First-principles data

At the HSE06 level, orthorhombic HfSrO3 (Pnma, no. 62) shows a HSE06-calculated scattering efficiency S of the strongest Raman band above 50 cm⁻¹ of 15.8 10⁻⁹ per cm and steradian, a total Raman scattering efficiency above 50 cm⁻¹ (HSE06, LO modes excluded) of 98.0 10⁻⁹ per cm and steradian, an integrated intensity of the strongest Raman mode normalized to the total spectral area, calculated with HSE06 of 16 % and a highest Γ-point phonon frequency without LO–TO splitting (HSE06) of 817 cm-1.
According to Boltzmann equation in r²SCAN+rVV10, BeGeAs2 (I-42d) (temperature: 300) has an isotropically averaged lattice contribution to the thermal conductivity at 300 K (vdW-corrected r2SCAN) of 47.0 W/(m·K), a lowest directional κL at 300 K (r2SCAN, phonon BTE) of 45.99 W/(m·K), a κL,max/κL,min at 300 K (r2SCAN, BTE) of 1.03, an average phonon broadening relative to mode frequency at 300 K from the BTE with the r2SCAN functional of 0.20 % and an off-diagonal share of the lattice thermal conductivity at 300 K from r2SCAN Boltzmann transport of 0.00 %.
At the r²SCAN level, the (211) facet of cubic Ir3Ba4LiN6 (Im-3m, no. 229) shows an ionization potential of 4.61 eV.
According to phonons alone in r²SCAN, at 300 K, Sr2Mg2Cu3Zn12 (R-3m) (spin-orbit: if heavy) has a ρph(300 K) of 17.29 μΩ cm and a r2SCAN electron mean free path at 300 K, including any spin-orbit correction of 9.5 nm.
According to r²SCAN, the (031) facet of orthorhombic IrRuLa2O7 (Imma, no. 74) has a specific surface energy of 1.08 J m-2.
At the r²SCAN level, the (0001) facet of hexagonal Nb2Zr3Ge3 (P63/mcm, no. 193) shows a work function φ of 3.50 eV.
According to HSE06, monoclinic ErSrBaSbO6 (Cm, no. 8) (remark: 4f levels left out) has a theoretical band gap Eg of 5.62 eV.
According to r²SCAN, SrFe2Si2 (I4/mmm) has a bulk modulus K of 56 GPa.
According to r²SCAN+rVV10, orthorhombic TaLiK2Se2S2 (Fmm2, no. 42) has a bulk modulus K of 24 GPa.
According to r²SCAN, the (10-17) facet of rhombohedral AlMgCa3CO2N (R3m, no. 160) has a specific surface energy of 1.01 J m-2.
According to r²SCAN+rVV10, InAsS (P21/m) has a bulk modulus K of 60 GPa.
At the r²SCAN level, orthorhombic AlCoScSi (Cmc21, no. 36) shows a magnetization M of 0.00 μB/atom.
According to G₀W₀@r²SCAN (with r²SCAN's spin-orbit coupling added), cubic HfOSe (P213, no. 198) has a theoretical difference between the direct and fundamental band gaps (G0W0+SOC) of 0.75 eV.
At the r²SCAN+rVV10 level, hexagonal W3Si4O8S6 (P-62m, no. 189) shows a magnetization M of 0.00 μB/atom.
According to HSE06, monoclinic InSBr (P21/c, no. 14) has a theoretical Eg (direct) of 3.51 eV, a crystal density of 4.02 g/cc and an energy above the convex hull of competing phases of -7 meV atom⁻¹.
At the r²SCAN+rVV10 level, monoclinic TiNa2Se3 (C2/m, no. 12) shows a crystal density of 4.17 g/cc, an energy above the convex hull of competing phases of -24 meV atom⁻¹ and a cohesion energy of 3.90 eV atom⁻¹.
According to the bands' velocities (r²SCAN, with PBEsol's spin-orbit correction), TaB (I41/amd) (spin-orbit: if heavy) has a plasma frequency ωp (r²SCAN, with any spin-orbit correction) of 4.09 eV.
At the r²SCAN level, rhombohedral WGd6O12 (R-3, no. 148) (remark: without LO-TO splitting) shows a highest Γ-point phonon frequency of 784 cm-1.
According to r²SCAN, the (111) facet of L12 Cu3Pt has a specific surface energy of 1.61 J m-2.
According to r²SCAN, the (11-3) facet of monoclinic Ni4SiB (Pm, no. 6) (no spin) has a specific surface energy of 2.10 J m-2.
At the r²SCAN level, hexagonal WLi2N2 (P63/mmc, no. 194) shows a crystal density of 8.61 g/cc, an energy above the convex hull of competing phases of 39 meV atom⁻¹ and a cohesion energy of 4.94 eV atom⁻¹.
According to r²SCAN, the (110) facet of tetragonal Ga8NiCo (P4/mmm, no. 123) (no spin) has a work function φ of 4.31 eV.
At the perturbation theory (r²SCAN) level, hexagonal SnKSb (P63mc, no. 186) (temperature: 600, bands: hse06, carriers: electrons, doping: 19) shows an electronic relative permittivity εel provided to AMSET of 10.0.
At the r²SCAN with the gap of HSE06, with independent particles level, cubic WN2 (Fd-3m, no. 227) shows a film k at 532 nm of 1.06 and an optical constant n of the film at a wavelength of 532 nm of 3.73.